Within perturbation theory (r²SCAN), In2Te2Se (Cc) (temperature: 600, bands: hse06, carriers: electrons, doping: 19) is found to have an ε∞ (AMSET input) of 8.1.
OsSbTe (P21/c) (temperature: 300, bands: hse06, carriers: electrons, doping: 19) was studied in perturbation theory (r²SCAN), where its ε∞ (AMSET input) equals 17.3.
Within perturbation theory (r²SCAN), Nb2S9 (P-1) is found to have an ε∞ (AMSET input) of 6.5.
BeCdSn2P4 (I-4) was studied in perturbation theory (r²SCAN), where its ε∞ (AMSET input) equals 10.3.
NaP2 (C2/m) was studied in perturbation theory (r²SCAN), where its ε∞ (AMSET input) equals 7.1.
Within perturbation theory (r²SCAN), HfSe2 (P-3m1) is found to have an ε∞ (AMSET input) of 9.5.
Mg3Hg2Se5 (I-4m2) was studied in perturbation theory (r²SCAN), where its ε∞ (AMSET input) equals 6.3.
Within perturbation theory (r²SCAN), Hg2Zn2TeSe3 (C2) is found to have an ε∞ (AMSET input) of 9.4.